{"compound": "gas-phase dissociative electron attachment e⁻ + cyclopentanone → C5H7O (SMILES O=C1[CH]CCC1) + H⁻", "method": "B2GP-PLYP-D3(BJ)//ωB97X-D3(BJ)", "remark": "not checked against measurements", "thermochemical threshold energy at 0 K [eV]": 3.32}
{"compound": "decomposition of *C2H5 to *CH3 and *CH2 over ScSi(010) terminated by both Sc and Si (lattice constants c < a < b)", "method": "harmonic transition-state theory on r2SCAN+rVV10//rev-vdW-DF2", "remark": "the same calculation in rev-vdW-DF2 missed its lab check on barriers; the program warned about an electronic state", "log10 of the backward rate constant in s⁻¹ (300 °C, per site at unit coverages)": -1.3}
{"compound": "a-Ta2O5 (4.7 OH/nm²)", "system": "reaction C4H12NOSi* + H2O → C4H13NOSi + OH* at a full inhibitor layer of bis(dimethylamino)dimethylsilane (bound by SiMe2(NMe2)2 + H* → SiC4H12N* + C2H7N; 3.1 per nm²), at a gas pressure of 10 Pa, in a 1.27 nm² simulation cell", "method": "transition-state theory on rev-vdW-DF2//r2SCAN+rVV10", "remark": "r2SCAN+rVV10 missed its lab check on layers' densities and losses; a lower path may exist; one patch of a glass that a learned potential made; the loss may only thin the layer; the products lie above the transition state; the slab has a lower form", "log10 of the net rate per site in s⁻¹, ignoring competing reactions (150 °C)": -3.5, "log10 of the net rate per site in s⁻¹, ignoring competing reactions (250 °C)": -1.6, "log10 of the net rate per site in s⁻¹, ignoring competing reactions (350 °C)": -0.6, "log10 of the net rate per site in s⁻¹, ignoring competing reactions (450 °C)": 0.1}
{"compound": "β-Si3N4(0001) with 6.0 NH2 and 6.0 NH per nm²", "system": "etch step (*N)2(*NH)Si(SH) + H2O(g) → (*N)2(*NH)Si(OH) + H2S(g) (H2O replacing SH), 1.50 nm² cell", "method": "r2SCAN+rVV10", "Si-O distance at the transition state (a bond that the reaction forms) [Å]": 1.86, "S-H distance at the transition state (a bond that the reaction forms) [Å]": 2.20, "O-H distance at the transition state (a bond that the reaction breaks) [Å]": 0.97, "Si-S distance at the transition state (a bond that the reaction breaks) [Å]": 2.69}
{"compound": "oxygen vacancy (V_O) close to the interface between amorphous HfO2 and amorphous InGa3Zn2O8", "system": "2.6 Å into the amorphous InGa3Zn2O8 from interface 2, total charge 0, reaction: the O vacancy + H2 → 2 H on its cations", "method": "HSE06 + transition-state theory with a kT/h prefactor", "remark": "one path at one site in one model; the H2 is bound to the site; not checked against measurements", "log10 of the zero-point-corrected forward rate per second (at 125 °C)": 9.0, "log10 of the zero-point-corrected forward rate per second (at 400 °C)": 10.8, "log10 of the zero-point-corrected reverse rate per second (at 125 °C)": -1.4, "log10 of the zero-point-corrected reverse rate per second (at 400 °C)": 4.7}
{"compound": "c-silicon", "system": "pair made of the H interstitial and a substitutional Au atom (H_i–Au_Si), charge 0, Cs symmetry, atom: the defect's H, with 1 Si and 1 Au as neighbours", "method": "r2SCAN", "remark": "the ground state's spin is unsure", "bond angle Si-H-Au [degrees]": 96}
{"compound": "RhAl", "space_group": "Pm-3m", "system": "off-center F on Rh's site", "method": "r2SCAN + defect scattering theory", "remark": "not checked against measurements; may not be converged with the cell's size", "residual resistivity in the dilute limit [μΩ cm per at.%]": 22.9}
{"compound": "Mo_5 adsorbed on the (2×2) O(hcp)/Ru(0001) surface at 0.25 ML O coverage", "system": "lowest-energy structure lying parallel to the surface", "method": "r2SCAN+rVV10", "remark": "the slab's magnetism may be an artefact; the flat form may be barely stable, or a saddle", "shortest Mo-Mo distance within the cluster [Å]": 2.28, "shortest distance to a surface Ru atom [Å]": 2.55, "net Bader charge on the cluster [e]": 1.88, "net Hirshfeld spin moment on the cluster [μB]": 0.2, "adhesion energy against the free cluster frozen in this shape (positive if bound) [eV]": 13.81}